formula & space group & case & method & remark & result \\
\hline
monoclinic WCdSr2O6 & - & free carriers (electrons) & r²SCAN + SOC & - & absolute Seebeck coefficient S(T = 600 K) at doping level N = 1e+18 cm⁻³ -762 μV/K; absolute Seebeck coefficient S(T = 600 K) at doping level N = 1e+19 cm⁻³ -564 μV/K; absolute Seebeck coefficient S(T = 600 K) at doping level N = 1e+20 cm⁻³ -367 μV/K; absolute Seebeck coefficient S(T = 600 K) at doping level N = 1e+21 cm⁻³ -179 μV/K \\
monoclinic CaNb$_{2}$F$_{12}$ & C2, monoclinic & holes & HSE06 + SOC & The holes are so heavy that they may hop rather than move in bands, which the calculation assumes & absolute Seebeck coefficient S(T = 600 K) at doping level N = 1e+18 cm⁻³ 929 μV/K; absolute Seebeck coefficient S(T = 600 K) at doping level N = 1e+19 cm⁻³ 731 μV/K; absolute Seebeck coefficient S(T = 600 K) at doping level N = 1e+20 cm⁻³ 533 μV/K; absolute Seebeck coefficient S(T = 600 K) at doping level N = 1e+21 cm⁻³ 336 μV/K \\
monoclinic AgAsO$_{3}$ & C2/m, monoclinic & free carriers (electrons) & r²SCAN + SOC & The undoped crystal's own electrons and holes change the coefficient by 10 μV/K or more up to 10¹⁸ per cm³ at 900 K, and the second set's often at heavier doping and lower temperature too. Those values hang on the gap, and on giving electrons and holes the same relaxation time. r2SCAN usually makes a gap too narrow. HSE06 gives these bands a gap of 1.97 eV & absolute Seebeck coefficient S(T = 600 K) at doping level N = 1e+18 cm⁻³ -427 μV/K; absolute Seebeck coefficient S(T = 600 K) at doping level N = 1e+19 cm⁻³ -235 μV/K; absolute Seebeck coefficient S(T = 600 K) at doping level N = 1e+20 cm⁻³ -84 μV/K \\
orthorhombic scandium(III) sulfide & Fddd, orthorhombic & free carriers (electrons) & HSE06 + SOC & - & absolute Seebeck coefficient S(T = 600 K) at doping level N = 1e+18 cm⁻³ -607 μV/K; absolute Seebeck coefficient S(T = 600 K) at doping level N = 1e+19 cm⁻³ -409 μV/K; absolute Seebeck coefficient S(T = 600 K) at doping level N = 1e+20 cm⁻³ -218 μV/K; absolute Seebeck coefficient S(T = 600 K) at doping level N = 1e+21 cm⁻³ -66 μV/K \\
Ca2ZrSi4O12 & P21/m & electrons & HSE06 + SOC & - & absolute Seebeck coefficient S(T = 600 K) at doping level N = 1e+18 cm⁻³ -604 μV/K; absolute Seebeck coefficient S(T = 600 K) at doping level N = 1e+19 cm⁻³ -408 μV/K; absolute Seebeck coefficient S(T = 600 K) at doping level N = 1e+20 cm⁻³ -225 μV/K; absolute Seebeck coefficient S(T = 600 K) at doping level N = 1e+21 cm⁻³ -91 μV/K \\
orthorhombic La$_{2}$SnO$_{5}$ & Pbam, orthorhombic & holes & r²SCAN + SOC & - & absolute Seebeck coefficient S(T = 600 K) at doping level N = 1e+18 cm⁻³ 740 μV/K; absolute Seebeck coefficient S(T = 600 K) at doping level N = 1e+19 cm⁻³ 541 μV/K; absolute Seebeck coefficient S(T = 600 K) at doping level N = 1e+20 cm⁻³ 345 μV/K; absolute Seebeck coefficient S(T = 600 K) at doping level N = 1e+21 cm⁻³ 160 μV/K \\
orthorhombic tantalum pentoxide & Pmmn, orthorhombic & holes & HSE06 + SOC & - & absolute Seebeck coefficient S(T = 600 K) at doping level N = 1e+18 cm⁻³ 745 μV/K; absolute Seebeck coefficient S(T = 600 K) at doping level N = 1e+19 cm⁻³ 547 μV/K; absolute Seebeck coefficient S(T = 600 K) at doping level N = 1e+20 cm⁻³ 350 μV/K; absolute Seebeck coefficient S(T = 600 K) at doping level N = 1e+21 cm⁻³ 165 μV/K \\
monoclinic ordered Ba$_{0.5}$Sr$_{0.5}$As$_{3}$ & Cm, monoclinic & holes & r²SCAN + SOC & The undoped crystal's own electrons and holes change the coefficient by 10 μV/K or more up to 10²⁰ per cm³ at 300 K, up to 10²⁰ at 600 K and up to 10²⁰ at 900 K, and the second set's often at heavier doping and lower temperature too. Those values, of which some even have their sign reversed, hang on the overlap, and on giving electrons and holes the same relaxation time. r2SCAN can close a real gap. HSE06 gives these bands a gap of 0.03 eV & absolute Seebeck coefficient S(T = 600 K) at doping level N = 1e+18 cm⁻³ 3 μV/K; absolute Seebeck coefficient S(T = 600 K) at doping level N = 1e+19 cm⁻³ 6 μV/K; absolute Seebeck coefficient S(T = 600 K) at doping level N = 1e+20 cm⁻³ 27 μV/K; absolute Seebeck coefficient S(T = 600 K) at doping level N = 1e+21 cm⁻³ 22 μV/K \\
orthorhombic K$_{2}$PtAs$_{2}$ & Cmcm, orthorhombic & holes & HSE06 + SOC & - & absolute Seebeck coefficient S(T = 600 K) at doping level N = 1e+18 cm⁻³ 658 μV/K; absolute Seebeck coefficient S(T = 600 K) at doping level N = 1e+19 cm⁻³ 470 μV/K; absolute Seebeck coefficient S(T = 600 K) at doping level N = 1e+20 cm⁻³ 270 μV/K; absolute Seebeck coefficient S(T = 600 K) at doping level N = 1e+21 cm⁻³ 57 μV/K \\
monoclinic CuCdAlS$_{3}$ & Cm, monoclinic & holes & r²SCAN + SOC & The undoped crystal's own electrons and holes change the coefficient by 10 μV/K or more up to 10¹⁸ per cm³ at 900 K, and the second set's often at heavier doping and lower temperature too. Those values hang on the gap, and on giving electrons and holes the same relaxation time. r2SCAN usually makes a gap too narrow. HSE06 gives these bands a gap of 1.93 eV & absolute Seebeck coefficient S(T = 600 K) at doping level N = 1e+18 cm⁻³ 678 μV/K; absolute Seebeck coefficient S(T = 600 K) at doping level N = 1e+19 cm⁻³ 480 μV/K; absolute Seebeck coefficient S(T = 600 K) at doping level N = 1e+20 cm⁻³ 282 μV/K; absolute Seebeck coefficient S(T = 600 K) at doping level N = 1e+21 cm⁻³ 95 μV/K \\
monoclinic cesium trifluoromethoxide & P2$_{1}$/c, monoclinic & free carriers (electrons) & r²SCAN + SOC & - & absolute Seebeck coefficient S(T = 600 K) at doping level N = 1e+18 cm⁻³ -506 μV/K; absolute Seebeck coefficient S(T = 600 K) at doping level N = 1e+19 cm⁻³ -310 μV/K; absolute Seebeck coefficient S(T = 600 K) at doping level N = 1e+20 cm⁻³ -133 μV/K \\
rhombohedral holmium oxyfluoride & - & free carriers (electrons) & r²SCAN + SOC & - & absolute Seebeck coefficient S(T = 600 K) at doping level N = 1e+18 cm⁻³ -723 μV/K; absolute Seebeck coefficient S(T = 600 K) at doping level N = 1e+19 cm⁻³ -524 μV/K; absolute Seebeck coefficient S(T = 600 K) at doping level N = 1e+20 cm⁻³ -326 μV/K; absolute Seebeck coefficient S(T = 600 K) at doping level N = 1e+21 cm⁻³ -131 μV/K \\